First-principles data

With r2SCAN+D3(BJ)-ATM, we obtain for AlGa3SiO8 [Cm] (remark: doubtful: it includes the strain energy of another functional's geometry) an energy of mixing from Al4SiO8 and Ga4SiO8 in the C2/m structure of -2.030 meV/atom.